Simulation summary

monoclinic HfO2 [P21/c], N on O's site next to Sn on Hf's site, in its lowest form at each charge by HSE (remark: the supercell may bias an open shell's anisotropy; its two charges lie on unlike sites or axes; not checked against measurements) -> (+2/+1) charge transition level above the VBM at -1.5% hydrostatic volume change 1.685 eV, (+2/+1) charge transition level above the VBM at +1.5% hydrostatic volume change 1.700 eV, CTL (+2/+1) referenced to the valence band edge, -2% in-plane biaxial strain on (001) 1.682 eV, Fermi level above EV at which the stable charge state changes between +2 and +1, at -1% strain under uniaxial stress along [100] 1.702 eV, Fermi level above EV at which the stable charge state changes between +2 and +1, at +1% strain under uniaxial stress along [100] 1.672 eV
CH3CHI adsorbed on I-precovered Ru(0001) with 4.9 I atoms per nm², periodic surface cell of 1.02 square nanometres by rev-vdW-DF2 (remark: this method missed its lab check on clean surfaces) -> energy of formation from CH4(g), HI(g) and H2(g) 1.23 eV, ΔΔE_ads vs. clean surface (positive = weaker binding) -0.65 eV
a shorted capacitor of polar (Pca21) HfO2 (001) between Ti-ended TiN(111) electrodes, 8 cation planes thick, rock-salt TiN strained to fit the film, abrupt single-domain model, polarization counted from cubic fluorite, with 1/2 O added and 1/2 H added for each outermost cation at its top interface, polarized away from the top interface by RPBE on r2SCAN+rVV10 geometries (remark: not checked against measurements) -> out-of-plane electric field in the film (negative when opposite to the polarization) 0.8 MV/cm
layered hexagonal phase of ZnO with lanthanum on 12.5% of the cation sites and a compensating cation-vacancy concentration of 6.25% of those sites, constrained to stay flat, zero stress, one Zn39La6O48 special quasirandom structure (SQS) by r2SCAN+rVV10 -> CN_eff(Zn) 3.9, d_mean(Zn), bond length 2.001 angstrom, CN_eff(La) 5.1, d_mean(La), bond length 2.373 angstrom, CN_eff(O) 3.5, d_mean(O), bond length 2.020 angstrom
a-SiO2 functionalized with OH at 4.1 groups/nm², Cl atom (in Cl2Mo; bonded to Mo; Cl-Mo 2.24 Å) of the adsorbed product of the step O-H* + (O)2MoCl3* → (O)3MoCl2* + HCl (earlier: MoCl5 binds at O-H and loses Cl as HCl, then the grafted group loses Cl as HCl to another O-H), adsorbate coverage of 0.69 per nm² by r2SCAN ΔSCF on r2SCAN+rVV10 geometries (remark: not checked against measurements; one small patch, and a learned potential made the glass; the surface is metastable, as it has a lower form; the product may have lower forms) -> Cl 2p3/2 XPS chemical shift referenced to the Cl atom bonded to H in the free HCl molecule -1.98 eV, Cl 2p3/2 BE shift, initial-state part (reference: Cl bonded to H in gas-phase HCl) 0.44 eV, electronic relaxation part of the chlorine 2p3/2 XPS shift, referenced to Cl attached to H in HCl vapour -2.42 eV
cubic diamond (C), substitutional Mg atom next to a substitutional Si atom, charge +1, spin 1/2, about Cs symmetry, nucleus: C with 4 C at 1.52 to 1.55 Å, 2.34 Å from the atom with the most spin, mean of 2 alike by r2SCAN on HSE06 geometries (remark: probably depends on the cell's size; in a test radical the isotropic part was over 25% off the all-electron value) -> isotropic ¹³C hyperfine coupling constant 12.3 MHz, anisotropic ¹³C HFC A_aniso (A∥ = A_iso + 2A_aniso) 4.35 MHz
clean Rh(111), reaction Ta(NMe2)5 → Ta(NMe2)4* + NMe2* (dissociative adsorption), 0.99 nm² simulation cell by r2SCAN+rVV10 (remark: this method missed its lab check on barriers; crowded by its periodic images; r2SCAN+rVV10's magnetism here may be an artefact) -> ΔE‡ (from the adsorbed state) 0.08 eV, apparent barrier referenced to separated reactants -2.34 eV, energy barrier of the reverse step 0.04 eV, energetic span δE, max(Ej − Ei) with state j after state i 0.08 eV
a-In–Ga–Zn–O with cation ratio In:Ga:Zn = 3:1:1, O atom (bonded to 4 In; 3.66 Å from the defect) at interstitial H (charge +1; as a hydroxyl; nearest metals In at 2.6 Å, Ga at 2.7 Å, In at 2.7 Å, In at 2.8 Å and In at 2.8 Å) by HSE06 on r2SCAN geometries (remark: such values missed their lab check; a learned potential made the glass) -> ¹⁷O quadrupolar coupling constant C_Q 4.24 MHz
Nd/Al co-doped CaTiO3 perovskite (6 Nd replacing Ca and 6 Al replacing Ti per 8 f.u.), one special quasirandom structure relaxed to zero stress, space group Pm, pseudocubic a ≤ b ≤ c by DFT-LDA (remark: the same calculation in r2SCAN+rVV10 missed its lab check) -> soft TO mode frequency for E ∥ a 195 cm-1, ω_soft (E ∥ b) 171 cm-1, soft-mode frequency ωs in the c direction 171 cm-1, fraction of the a-axis ionic permittivity due to the soft mode 0.61, relative contribution of the soft mode to the lattice dielectric constant along b 0.13, fractional soft-mode contribution to ε_ion along c 0.12
PdSi [Pnma, No. 62], unsupported (010) film with a thickness of 0.69 nm, made, 4-layer slab at 300 K, current in the [100] direction by r²SCAN (remark: not checked against measurements) -> ballistic conductance per unit width at E − EF = -0.2 eV 4.46 G₀/nm, ballistic conductance per unit width at E − EF = -0.1 eV 4.90 G₀/nm, ballistic conductance per unit width at E − EF = +0.1 eV 4.98 G₀/nm, ballistic conductance per unit width at E − EF = +0.2 eV 4.83 G₀/nm
aqueous reaction HOCl + H16OSi10 (SMILES O[Si]12[SiH2][SiH]3[SiH2][SiH]([SiH2][SiH]([SiH2]3)[SiH2]1)[SiH2]2) → HCl + H16O2Si10 (SMILES O[Si]12O[SiH2][SiH]3[SiH2][SiH]([SiH2][SiH]([SiH2]3)[SiH2]1)[SiH2]2), 1 M undissociated species in pure water, implicit solvent only by DLPNO-CCSD(T)/CBS//B3LYP-D4 plus ωB97M-V/SMD solvation (remark: checked against only a few measurements) -> ΔG_rxn at 25 °C -414.2 kJ/mol
cubic Y2O3, Ge substitutional on Y next to a Ge substitutional on Y, charge -2, on the Y site with 6 O at 2.25 to 2.33 Å and the Y site with 6 O at 2.28 Å, atom: O with 1 Ge at 1.86 Å and 2 Y at 2.18 to 2.44 Å, 1.9 Å from the defect by HSE06 ΔSCF on r2SCAN geometries (remark: such values missed their lab check) -> change in oxygen 1s binding energy from its perfect-crystal value -0.93 eV